Simulation summary

| Crystal | Case | Method | Remark | E_TS (vs. free gas + empty glass) [eV] | E_TS − E(lowest state of the molecule beside the bond) [eV] |
|---|---|---|---|---|---|
| amorphous SiO2 | reaction Si-O + HBr → Si-Br + H-O of one molecule with one Si-O bond, at one 1.64 Å bond picked for a low transition state, with the attacked Si bonded to 4 O, and the leaving O to 2 Si at an angle of 128° to the bond | r²SCAN+rVV10 | barely checked against measurements; a learned potential made the glass; probably about 0.2 eV too low, to judge by coupled cluster on molecules | 0.57 | 0.90 |